Computed values

Within DFT-r2SCAN, an In atom (bonded to 6 O; 2.94 Å from the defect) at an O vacancy holding one H (charge -1; as H on metal; the missing O was bonded to 2 Ga and 1 Zn; nearest metals Zn at 1.5 Å, Ga at 1.7 Å, Ga at 2.1 Å, In at 3.3 Å and In at 3.8 Å) in amorphous InGaZnO4 of low density (5.24 g/cm³) (remark: not checked against measurements; a learned potential made the glass; metals trap two of the electrons, and in HSE06 such forms are almost never as stable as charge +1; without the cell's charged background, about 0.2 eV higher per unit of positive charge; with the core hole its sign may differ) is found to have an initial-state In 1s core-level shift (CLS) from the mean In binding energy in the defect-free film of -0.01 eV and an initial-state contribution to the In 1s binding energy shift, referenced to the same atom with no defect present of -0.18 eV.